Simulation summary

We ran DFT-r2SCAN on AuPt [#221] and found that its density of states within about 0.2 eV of the Fermi energy is 0.698 states/eV per atom, its average band velocity magnitude at E$_F$ is 4.595 10⁵ m/s, its G$_{Hill}$ is 30.97 GPa, its polycrystalline Young's modulus (Hill) is 88.43 GPa and its Poisson's ratio from the Hill-averaged bulk and shear moduli is 0.428. We ran HSE06@PBE on ordered LuTa$_{0.5}$Nb$_{0.5}$O$_4$ [#21] (P = 3 GPa) and found that its computed VBM–CBM gap is 4.3 eV. When HfP$_2$S$_6$ [#43] (+1% (001) biaxial strain) is calculated with TPSS, the harmonic average of the effective mass of holes over crystal directions is 1.685 m0. We ran DFT (LDA) on Hg$_3$Cu [#139] (remark: doubtful: it includes the strain energy of another functional's geometry) and found that its structural energy difference relative to the Pm-3m form is -3.59 meV per atom. We ran DFT-PBE on SnSiO4 [C2] (at 1.5 GPa) and found that its average electron effective mass is 0.62 m0. When MoSeTe [#164] is calculated with rVV10, the G$_{Hill}$ is 27.87 GPa, the polycrystalline Young's modulus (Hill) is 69.10 GPa, the stiffness matrix element C11 is 134.6 GPa, the stiffness matrix element C12 is 34.50 GPa and the stiffness matrix element C13 is 14.01 GPa. We ran PET-OMAD-S+D3(BJ) (machine-learned potential) on Al$_2$GaB$_3$N$_6$ [#38] (P = 2 GPa) and found that its atomic volume is 10 Å³/atom. We ran DFT-PBE on SnFe$_3$Si [#160] and found that its density of states within about 0.2 eV of the Fermi energy is 0.672 states/eV per atom, its spin polarisation of the electronic states near the Fermi level is -9.66 % and its largest on-site spin moment is 1.978 Bohr magnetons. When CoLiSi$_2$O$_6$ [#9] is calculated with PBE+U, the atomic volume is 13 Å³/atom. We ran DFT-PBE on ordered W$_{0.25}$Mo$_{0.75}$N [#10] and found that its E$_{form}$ is -0.3 eV per atom. When PbGeO$_4$ [#65] is calculated with SevenNet-0 (machine-learned potential), the G$_{Hill}$ is 61.03 GPa, the polycrystalline Young's modulus (Hill) is 160.2 GPa, the Poisson's ratio from the Hill-averaged bulk and shear moduli is 0.312, the polycrystalline P-wave velocity is 5.329 km/s, the transverse elastic wave velocity in the polycrystal is 2.785 km/s and the Debye temperature Θ$_D$ from the average sound velocity is 404.1 K. When a two-dimensional (2D) nanosheet of Hf$_3$S$_5$Te is calculated with HSE06@PBE, the computed VBM–CBM gap is 0.8 eV. We ran MS2 on Ir3MnN [Pm-3m] (remark: not the ground state; doubtful: it includes the strain energy of another functional's geometry) and found that its E$_{form}$ is 0.6 eV per atom. When Sc$_2$ZnO$_4$ [#227] is calculated with DFT (LDA), the average electron effective mass is 0.44 m0. We ran PET-OMat-S (machine-learned potential) on TiTaSiGe [Pmmm] (+2% biaxial strain in the (001) plane, other dimensions held) and found that its strain energy E$_s$ is 11.26 meV per atom and its mean in-plane stress (negative in compression) is 5.531 GPa. We ran TPSS on ordered Mg$_3$Sb$_{1.5}$As$_{0.5}$ [#166] (P = 3 GPa) and found that its atomic volume is 26 Å³/atom.